Simulation summary

| compound | symmetry | functional | E_f [eV atom⁻¹] |
|---|---|---|---|
| LaPd4As3 | P4/mmm | r2SCAN meta-GGA | -0.72 |
| CaGe2P2 | P42mc | r2SCAN meta-GGA | -0.49 |
| ZrZn5 | Cmmm | r2SCAN meta-GGA | -0.19 |
| CuAs2F8 | C2/m | r²SCAN+rVV10 | -2.06 |